When Ho2GaSe [Cmcm] is calculated with r2SCAN meta-GGA, the formation energy is -1.43 eV per atom.

When As1 Cr1 [F-43m, no. 216] is calculated with r2SCAN+rVV10, the formation energy is 0.03 eV per atom.

When N36 Rh1 W18 Zn17 [C2/m, no. 12] is calculated with r2SCAN meta-GGA, the formation energy is -0.38 eV per atom.

We ran r2SCAN+rVV10 on Cs3(CO3)Cl [R-3c] and found that its formation energy is -1.98 eV per atom.

We ran r2SCAN+rVV10 on Ta5Sb4 [I4/m] and found that its formation energy is -0.22 eV per atom.

When In1 S4 Zr2 [P2/m, no. 10] is calculated with r2SCAN meta-GGA, the formation energy is -1.52 eV per atom.

When Cu72 Si23 Sn1 [P-6m2, no. 187] is calculated with r2SCAN meta-GGA, the formation energy is -0.04 eV per atom.

When Cd1 Cu2 Ge1 S3 Se1 [Cm, no. 8] is calculated with HSE06 hybrid DFT, the formation energy is -0.52 eV per atom.

We ran r2SCANh on Ca8 In15 O32 Sb1 [R-3m, no. 166] and found that its formation energy is -2.20 eV per atom.

We ran r2SCAN+rVV10 on Ag1 P2 Sb1 Te6 [R-3, no. 148] and found that its formation energy is 0.03 eV per atom.

When Tl2O [R-3m] is calculated with vdW-DF3-opt2, the formation energy is -0.65 eV per atom. Experimentally, it has a formation enthalpy of -175.3 kJ/mol, or -0.6056 eV/atom (298 K).

We ran r2SCAN+U on Lu24Cu7VO48 [P1] and found that its formation energy is -3.16 eV per atom.

When Al47 Sc16 Si1 [I4/mmm, no. 139] is calculated with r2SCAN meta-GGA, the formation energy is -0.47 eV per atom.

We ran r2SCAN meta-GGA on Hg1 P1 [C2/m, no. 12] and found that its formation energy is 0.09 eV per atom.

We ran r2SCAN meta-GGA on Ca7 Ga1 O48 Pd8 Te8 [P1, no. 1] and found that its formation energy is -1.44 eV per atom.

When Hf2PbC [P63/mmc] is calculated with r2SCAN meta-GGA, the formation energy is -0.73 eV per atom.